Computed values

[r2SCAN meta-GGA] InGaZnO4 [P2/m], Tc on Ga's site, with its cations ordered, net spin 1 μB at charge +3 and 2 μB at charge +2 (remark: one charge would lose its carrier to a band): ΔQ (+3/+2) = 1.93 amu^½ Å, maximum atomic displacement between charge states +3 and +2 = 0.06 Å
[HSE06 hybrid DFT] monoclinic hafnium dioxide, Irᵢ center, spin magnetic moments of 2 and 1 μB in charge states +5 and +4, respectively (remark: an unsure charge correction): ΔQ (+5/+4) = 2.35 amu^½ Å, maximum atomic displacement between charge states +5 and +4 = 0.13 Å